C20H26MnN4O12S2 in P-1 was studied in r²SCAN+rVV10, where its bulk modulus equals 27 GPa.

Zr2PdCu in P4/mmm was studied in r2SCAN meta-GGA, where its quadrupole coupling size (Pd) equals 79.8 MHz, its highest NQR line (Pd) equals 23.9 MHz, its field gradient Vzz (Cu) equals -1.36 ×10²¹ V/m², its field gradient's asymmetry (Cu) equals 0.00, its quadrupole coupling size (Cu) equals 7.23 MHz and its highest NQR line (Cu) equals 3.62 MHz.